DFT results

Crystal	Case	Method	Remark	Mo dopant magnetic moment [μB]
substitutional Mo (Ni site) at the (101) twin boundary of NiSi in the MnP structure	0.99 solute atoms per nm²	r²SCAN	a lower structure may exist; the functionals differ on the solute's moment	0.40